{"formula": "CCHCHCCHCO adsorbed on Ir(111)", "xc": "rev-vdW-DF2", "minimum adsorbate–surface C–Ir distance [Å]": 1.99, "maximum C-C bond length within the adsorbate [Å]": 1.50, "carbon–oxygen bond length in the adsorbate [Å]": 1.21}